First-principles data

Calculations on the reaction MoO2Br2* + Si* → MoO2Br* + SiBr* on Si-terminated hexagonal MoSi2(10-11) with rev-vdW-DF2 yield a molybdenum-bromine distance in the activated complex (bond being broken) of 2.79 Å, a Br-Si bond length in the transition state (forming bond) of 2.59 Å, a magnitude of the TS imaginary frequency with the slab atoms held fixed of 24 cm^-1, a net Bader charge of the adsorbate at the transition state of -1.98 e and a ZPE correction to Ea,fwd of -0.01 eV. Calculations on the decomposition of adsorbed Mo(HBr)(NH2)Br3 to adsorbed Mo(NH2)Br3 and HBr over the Mo/N-terminated (001) surface of β-Mo2N with rev-vdW-DF2 yield a molybdenum-bromine distance in the activated complex (bond being broken) of 3.64 Å, a magnitude of the TS imaginary frequency with the slab atoms held fixed of 206 cm^-1, a net Bader charge of the adsorbate at the transition state of -1.09 e and a ZPE correction to Ea,fwd of -0.05 eV.